Neutral Cd on the Te site (Cd_Te) (site 3 of 6) in orthorhombic MgCd2Zn3Te6 (Pmm2) (24-atom supercell, elemental reference states) was studied in AM05 (remark: doubtful: it includes the strain energy of another functional's geometry), where its formation energy equals 3.15 eV.

The (100) surface of La4In2O (I4/mmm) (4.9 Å film) was studied in hybrid DFT (HSE06), where its calculated E_gap equals 0.00 eV.

Within DFT (PBEsol), a Li substitutional (Li_S) (site 2 of 2) in trigonal S (P3_2) (1 out of 27) is found to have a total magnetization of the cell of 1 Bohr magnetons and a largest atomic spin magnetic moment of 0.314 Bohr magnetons.

Within DFT (PBEsol), orthorhombic CaPtGa2 (Cmcm) is found to have a density of states within about 0.2 eV of the Fermi energy of 0.429 states/eV per atom.

cubic LiNi2Si (Fm-3m) was studied in hybrid DFT (HSE06), where its density of states within about 0.2 eV of the Fermi energy equals 0.412 states/eV per atom and its Fermi velocity averaged over the Fermi surface equals 7.210 10⁵ m/s.

tetragonal CsSrCl3(100) surface (P4/mbm) (d_slab = 3.9 Å) was studied in HSE12s, where its VBM depth below vacuum equals 7.40 eV.

The (101) surface of SrRu2Ge2 (I4/mmm) (11.9 Å film) was studied in DFT (PBEsol), where its workfunction equals 4.55 eV.

tetragonal BaAu2SnSb (I-4m2) was studied in PET-OMAD-S (machine-learned potential), where its VRH shear modulus G equals 21.00 GPa, its Hill Young's modulus EH equals 57.06 GPa, its elastic stiffness constant C11 equals 86.13 GPa, its elastic stiffness constant C12 equals 53.76 GPa, its elastic stiffness constant C13 equals 58.80 GPa and its elastic stiffness constant C33 equals 90.29 GPa.

An atomically thin sheet of hexagonal SnZnSe2 (P6_3mc) (3-layer stack) was studied in HSE06+D3(BJ) (remark: doubtful), where its VBM depth below vacuum equals 6.65 eV.

Within DFT (r2SCAN), rhombohedral Pd20Te7 (R-3) is found to have a unit-cell edge length a of 11.96 Å and a c of 11.25 Å. When it is measured, a = 11.797, c = 11.172 Å (rhombohedral, Pd20Sb7 type).

Within DFT (PBEsol), Re on the Si site (Re_Si) in orthorhombic BeSiN2 (Pna2_1) (1 out of 8) is found to have a total magnetization of the cell of 1 Bohr magnetons.

The (100) surface of MgB2S4 (I4/m) (13.5 Å film) was studied in DFT (r2SCAN), where its VBM depth below vacuum equals 6.37 eV.